DFT results

[optB88-vdW] Te2Zr, free-standing 2D crystal, two layers, parallel, Te over a deeper Te: density of states within about 0.2 eV of the Fermi level = 0.300 states/eV per atom